DFT results

[LDA] HfWO4 in P4/mmm: calculated band gap E_g = 0.00 eV
[GW (G0W0@PBE)] sodium gallium telluride NaGaTe2 in I4/mcm (remark: doubtful): calculated band gap E_g = 0.73 eV